First-principles data

Calculations on Ru2ZrSi (space group No. 225) (temperature: 300) with r2SCAN yield a r2SCAN BTE lattice thermal conductivity along c at 300 K of 16.25 W/m-K.